Calculated properties

r2SCAN meta-GGA predicts that V2RhC (P63/mmc) has an electrons per atom (filled shells, V 3d) of 3.8, a band centre from the Fermi level (filled shells, V 3d) of -2.78 eV, an electrons per atom (filled shells, Rh 4d) of 8.2, a band centre from the Fermi level (filled shells, Rh 4d) of -2.98 eV, an electrons per atom (filled shells, C 2p) of 3.3 and a band centre from the Fermi level (filled shells, C 2p) of -4.76 eV.
r2SCAN meta-GGA gives PdAg2Zn3 (P4/mmm) a resistivity times mean free path along worst axis of 9.94 ×10⁻¹⁶ Ω m².
r2SCAN+rVV10 predicts that La4Zn3Sb8 (I-42m) (remark: metallic, and in good metals electrons carry most of the heat) has a bulk over shear modulus of 1.71, a longitudinal sound speed of 3.94 km/s, a transverse sound speed of 2.26 km/s, a mean sound speed of 2.51 km/s, a Debye temperature of 248 K and a minimum lattice thermal conductivity of 0.52 W/(m K).
r2SCAN+rVV10 predicts that Rb3AgPu2S6 (C2/m) has a nearest neighbours (Pu–S) of 2.70 Å, a nearest neighbours (Ag–S) of 2.81 Å and a nearest neighbours (Rb–S) of 3.23 Å.
r2SCAN+rVV10 predicts that NaTl2SnCl5 (Cmc21) has a calculated least direct gap of 2.74 eV and a calculated band gap with spin-orbit coupling of 2.69 eV.
r2SCAN+U+rVV10 predicts that nchwaningite (Mn2SiO3(OH)2·H2O) has a field gradient Vzz (Si) of -3.47 ×10²¹ V/m² and a field gradient's asymmetry (Si) of 0.40.
r2SCAN meta-GGA gives ThCr2Si2-type PrCo2Si2 a permittivity at 633 nm (ε1) of 2.1 and a permittivity at 633 nm (ε2) of 12.
r2SCAN meta-GGA gives EuGa4 (I4/mmm) a mean Bader charge (Eu) of 1.31 e and a mean Bader charge (Ga) of -0.33 e.
r2SCAN meta-GGA predicts that Sr2Ga5Al3 (Ibam) has an absorption of a small sphere in water (400 to 700 nm) of 9.5 μm²/μm³ and an absorption of a small sphere in water (700 to 1350 nm) of 4.4 μm²/μm³.
r2SCAN meta-GGA gives CaPd8Zn4 (I4/mmm) a resistivity times mean free path along worst axis of 16.5 ×10⁻¹⁶ Ω m².
r2SCAN meta-GGA gives SrRuO4Cl (P-1) an effective density of valence states at 300 K of 4e+20 per cm³, a distance to the next valence band of its spin of 0.01 eV and a distance to the valence top of the other spin of 1.13 eV.
r2SCAN meta-GGA predicts that La8IrAu2C (P-1) has a states at the Fermi level per eV per atom of its element (La 5d) of 0.96, a states at the Fermi level per eV per atom of its element (La 4f) of 0.093, a states at the Fermi level per eV per atom of its element (Ir 5d) of 0.21, a states at the Fermi level per eV per atom of its element (Au 5d) of 0.059 and a states at the Fermi level per eV per atom of its element (C 2p) of 0.18.